We ran r2SCAN on the recoil ejection of Si(NH2) from the surface of rearranged form of α-cristobalite SiO2(101) with NH2 (kick along the outward normal to the group Si(NH2) as a whole, which has 3 Si-O bonds to the surface and whose Si lies 2.35 Å below the highest atom, 1.63 nm² cell at 0 K) and found that its ⟨d(Si-O)⟩ to the surface before the kick is 1.62 Å, its pre-kick Si-N bond length in the group is 1.70 Å, its pre-kick mean N-H bond length in the group is 1.02 Å, its pre-recoil total Bader charge of the fragment is 2.44 e, its pre-recoil Bader charge QB of the Si that receives the kick is 3.20 e and its mean Bader charge on the bonded O neighbors before the kick is -1.62 e.